DFT results

RPBE//rev-vdW-DF2 predicts that N(CH3)2-precovered Mo(110) (4.5 N(CH3)2 per nm²) with adsorbed CH3OH (in-plane cell area 1.12 nm²) (remark: the same calculation in rev-vdW-DF2 missed its lab check on clean surfaces; it binds differently on the clean surface) has a ΔE_ads relative to the clean surface (positive = weaker adsorption) of 0.49 eV.
RPBE//rev-vdW-DF2 gives N2H4 adsorbed on Ru(0001) precovered with 1.9 chd per nm² (1.59 nm² cell, chd: 1,3-cyclohexadiene) (remark: the same calculation in rev-vdW-DF2 missed its lab check on clean surfaces; the clean surface's cell may differ in width) a ΔE_ads relative to the clean surface (positive = weaker adsorption) of 0.58 eV.
optB88-vdW//rev-vdW-DF2 gives Rh(CH2CHCH2)3 adsorbed on Rh(111) precovered with 3.8 N per nm² (1.57 nm² cell) (remark: the same calculation in rev-vdW-DF2 missed its lab check on clean surfaces; it may split as it lands; it binds differently on the clean surface) a ΔE_ads relative to the clean surface (positive = weaker adsorption) of 0.26 eV.